{"compound": "monoclinic bismuth nickel manganese oxide", "space_group": "#15", "method": "PBEsol+U, on the structure from r2SCAN+U, of the electrons alone, at long wavelengths", "linear birefringence": 0.113, "real part of the refractive index": 2.941}
{"compound": "tetragonal NiCs2O2", "space_group": "#139", "method": "r2SCAN+U with independent particles and r2SCAN+U's gap, at 589 nm", "double refraction at 589 nm (if that is longer than the direct-gap wavelength)": 0.433, "real part of the refractive index at 589 nm (provided the direct gap exceeds the photon energy)": 1.98}
{"compound": "orthorhombic In5Au3Ca2", "space_group": "#36", "system": "(001) surface", "method": "r2SCAN+rVV10", "specific surface energy [J/m²]": 1.0}
{"compound": "trigonal Bi4Mg5Sr", "space_group": "#164", "method": "Boltzmann equation in r2SCAN+rVV10", "wave-like tunneling fraction of the lattice thermal conductivity at 300 K from the Boltzmann transport equation with r2SCAN [%]": 9.62, "maximum-to-minimum directional phonon thermal conductivity ratio at 300 K from vdW-corrected r²SCAN": 1.08, "r2SCAN+vdW average phonon linewidth-to-frequency ratio at 300 K [%]": 4.9}